Computed values

Task: estimate the DFT (PBEsol) result for a neutral O vacancy (2-fold site) in CuTi2O5 (C2/c) (32-atom cell).
Answer: net spin moment of the cell 0.000 μB and largest spin moment on one atom 0.431 μB

Q: What does HSE12s give for Al₂B₄N₅P (R3, No. 146)?
A: The calculated smallest direct gap is 2.938 eV.

Q: What does DFT-LDA give for a Ca-for-Sr substitution (Ca_Sr) in CrB-type strontium monogermanide (Cmcm, No. 63) (1 in 16) (remark: doubtful: it includes the strain energy of another functional's geometry)?
A: The substitution energy is 0.04 eV.

Q: What does HISS+SOC give for the (001) surface of CsKO (C2/m, No. 12) (20.3 Å film)?
A: The calculated band gap is 1.84 eV.